Simulation summary

With HSE06, we obtain for the H_{i}–Sn_{C} center in cubic diamond (carbon) (M_tot = 0 μ_B at q = +1, M_tot = 1 μ_B at q = 0) (remark: the pair isn't bound at some charges; one vibration describes it poorly; such values missed their lab check) a Huang-Rhys parameter for charge state +1, from the relaxed geometry of charge state 0 of 13, an effective phonon frequency ħΩ for charge state +1 in the +1/0 configuration coordinate diagram of 130 meV, a Huang-Rhys parameter for charge state 0, from the relaxed geometry of charge state +1 of 6.2, an effective phonon frequency ħΩ for charge state 0 in the +1/0 configuration coordinate diagram of 106 meV and a FWHM at 0 K of the luminescence from hole capture by a centre of charge 0 of 0.26 eV. With HISS, we obtain for the H_{i}–C_{Si} center in quartz (silicon dioxide) [P3_221] (net spin moment: 0 μB for charge +1, 1 μB for charge 0, metastable defect configuration for charge 0) (remark: one charge is never the lowest (negative U); one vibration describes it poorly; such values missed their lab check) a Huang-Rhys parameter for charge state +1, from the relaxed geometry of charge state 0 of 41, an effective phonon frequency ħΩ for charge state +1 in the +1/0 configuration coordinate diagram of 67 meV, a Huang-Rhys parameter for charge state 0, from the relaxed geometry of charge state +1 of 28, an effective phonon frequency ħΩ for charge state 0 in the +1/0 configuration coordinate diagram of 70 meV, a photoluminescence linewidth at 0 K for recombination of a conduction-band electron with the defect in charge state +1 of 0.55 eV and a FWHM at 0 K of the luminescence from hole capture by a centre of charge 0 of 0.83 eV. With HSE06, we obtain for the H_{i}–Ca_{Al} center in wurtzite aluminium nitride (net spin moment: 0 μB for charge 0, 1 μB for charge -1, metastable defect configuration for charge -1) (remark: one charge is never the lowest (negative U); one vibration describes it poorly; such values missed their lab check) a Huang-Rhys parameter for charge state 0, from the relaxed geometry of charge state -1 of 23, an effective phonon frequency ħΩ for charge state 0 in the 0/-1 configuration coordinate diagram of 154 meV, an effective phonon frequency ħΩ for charge state -1 in the 0/-1 configuration coordinate diagram of 72 meV and a FWHM at 0 K of the luminescence from hole capture by a centre of charge -1 of 1.06 eV. With HSE06, we obtain for interstitial O next to interstitial O in InGaZnO4 [P2/m] (with its cations ordered, net spin 0 μB at charge 0 and 1 μB at charge -1, in a metastable form at charge 0) (remark: a lower electronic state was found; it has rearranged away from the named sites; one charge is never the lowest (negative U); the pair isn't bound at some charges; one vibration describes it poorly; such values missed their lab check) a Huang-Rhys parameter for charge state 0, from the relaxed geometry of charge state -1 of 72, an effective phonon frequency ħΩ for charge state 0 in the 0/-1 configuration coordinate diagram of 34 meV and an effective phonon frequency ħΩ for charge state -1 in the 0/-1 configuration coordinate diagram of 36 meV. Calculations on the point defect As_{Zn} in wurtzite zinc(II) oxide (M_tot = 1 μ_B at q = +2, M_tot = 0 μ_B at q = +1) with r²SCAN (remark: one charge is never the lowest (negative U); one vibration describes it poorly; from an extrapolated curve; such values missed their lab check) yield a Huang-Rhys parameter for charge state +2, from the relaxed geometry of charge state +1 of 29 and a Huang-Rhys parameter for charge state +1, from the relaxed geometry of charge state +2 of 36. Calculations on the point defect Te_{O} in bixbyite indium sesquioxide [Ia-3] (net spin moment: 1 μB for charge +3, 0 μB for charge +2, metastable defect configuration for charge +3) with HSE06 (remark: it has rearranged away from the named sites; one charge is never the lowest (negative U); one vibration describes it poorly; such values missed their lab check) yield a Huang-Rhys parameter for charge state +3, from the relaxed geometry of charge state +2 of 52, an effective phonon frequency ħΩ for charge state +3 in the +3/+2 configuration coordinate diagram of 14 meV, a Huang-Rhys parameter for charge state +2, from the relaxed geometry of charge state +3 of 82, an effective phonon frequency ħΩ for charge state +2 in the +3/+2 configuration coordinate diagram of 11 meV and a photoluminescence linewidth at 0 K for recombination of a conduction-band electron with the defect in charge state +3 of 0.35 eV. With DD-r2SCAN, we obtain for the point defect Sn_{La} in hexagonal lanthanum(III) oxide (net spin moment: 0 μB for charge -1, 1 μB for charge -2, metastable defect configuration for charge -1) (remark: one charge is never the lowest (negative U); one vibration describes it poorly; such values missed their lab check) a Huang-Rhys parameter for charge state -1, from the relaxed geometry of charge state -2 of 80, an effective phonon frequency ħΩ for charge state -1 in the -1/-2 configuration coordinate diagram of 22 meV and an effective phonon frequency ħΩ for charge state -2 in the -1/-2 configuration coordinate diagram of 14 meV.